Within ωB97M-V/SMD//B3LYP-D4, the aqueous reaction H2O + H16GeO2Si9 (SMILES O[Si]1(O)[SiH]2[SiH2][SiH]3[SiH2][SiH]([SiH2]2)[SiH2][GeH]1[SiH2]3) → H18GeO3Si9 (SMILES O[Si](O)(O)[SiH]1[SiH2][SiH]2[SiH2][GeH2][SiH2][SiH]([SiH2]2)[SiH2]1) (undissociated molecules at 1 mol/L in pure water, no explicit solvent) (remark: checked against only a few measurements) is found to have a reaction Gibbs energy Δ_rG at 25 °C of -60.1 kJ/mol and a Δ_rE (electronic) of -86.3 kJ/mol.
Within RPBE on r²SCAN+rVV10 geometries, a shorted capacitor of tetragonal (P4mm) BaTiO3 (001) between VN(001) electrodes (16 cation planes thick, ending in TiO2 below and BaO above, rock-salt VN strained to fit the film, abrupt single-domain model, polarized away from the top interface) (remark: not checked against measurements; carriers spilled into the film in r2SCAN+rVV10, so barriers and fields reflect a pinned band edge, not the interface) is found to have a through-thickness electric field in the film (positive along P, negative against it) of 1.1 MV/cm.